With rev-vdW-DF2, we obtain for CH3 overlayer on Rh(100) (cell cross-section 1.16 nm^2) (remark: the surface itself rearranges; at best metastable in rev-vdW-DF2; a forced packing, past saturation) a mean adsorption energy per adsorbate (negative if bound) (13.8 per nm²) of -1.09 eV.